- HfAuN (space group #139), (100)-oriented surface, 7.7 Å slab: r²SCAN work function 3.78 eV
- rock-salt GaTe (space group #225), (110)-oriented surface, 10.2 Å slab: GGA-PBEsol work function 4.60 eV
- RbO2F2 (space group #12), (100)-oriented surface, 10.0 Å slab: HSEsol work function 6.74 eV
- MgZrPdZn (space group #216), (110)-oriented surface, 18.3 Å slab: WC work function 3.45 eV
- SrPdAuAs2 (space group P4/nmm), (100) surface, 8.9 Å film: r2SCAN+rVV10 work function 4.10 eV
- MoCr4 (space group #87), (100)-oriented surface, 6.5 Å slab: r²SCAN work function 4.46 eV
- In2PAs (space group P-6m2), (11-20) surface, 7.7 Å film: PBEsol+D3(BJ) work function 5.37 eV
- SrMnRhGe2, (100) film, slab thickness of about 8 Å: HISS work function 3.69 eV